compound	space group	method	ion-clamped dielectric constant (r²SCAN)
I-copper tungsten selenide	-	r2SCAN	7.29
trigonal kalsilite (KAlSiO₄)	-	r2SCAN	2.37
CaSb4O8	P-1	r2SCAN	5.22
Sr2CaTi3O9	P4/mmm	r2SCAN	5.60
Cu₂BeSiTe₄	I4̄2m	r2SCAN	10.72
marcasite-type RuAs2	Pnnm	r2SCAN	19.58
Ga₂GeTe	I4̄2d	r2SCAN	13.82
NaNbN₂	R3̄m	r2SCAN	9.21